Simulation summary

compound & system & functional & remark & harmonic vibrational frequency of the band's lowest mode [cm-1] & max. harmonic freq. in the band [cm-1] & band position in the harmonic approximation with the electric vector perpendicular to the surface [cm-1] & harmonic vibrational frequency (E ∥ surface) [cm-1] \\
\hline
amorphous SiO2 with 4.1 OH per nm² & band of the bend of OH bonded to Si (mixed with the Si-O stretch of OH bonded to Si; motion of the slab's own bonds; the lower in wavenumber of 2 such; 5 modes per cell) at the reacting site before the step O-H* + HfCl4 → O-HfCl3* + HCl, 1.5 nm² cell & r2SCAN+rVV10 & such values missed their lab check in r2SCAN+rVV10; one small patch, and a learned potential made the glass & 846 & 928 & 873 & 887 \\